Compound; System; Theory; Remark; Initial-state O 1s binding-energy shift (relative to its element's mean in the defect-free film) [eV]; Initial-state O 1s binding-energy shift (relative to the same atom without the defect) [eV]
amorphous In-Ga-Zn-O (In:Ga:Zn = 2:1:3); "O atom (bonded to 2 In, 1 Ga and 1 Zn; 3.40 Å from the defect) at an O vacancy (charge 0; the missing O was bonded to 3 In and 1 Zn; nearest metals In at 1.7 Å, Zn at 1.9 Å, In at 2.5 Å, In at 2.6 Å and In at 3.2 Å)"; DFT (r2SCAN); "not checked against measurements; a learned potential made the glass; includes a lasting rearrangement of the glass; with the core hole its sign may differ"; 0.81; 0.12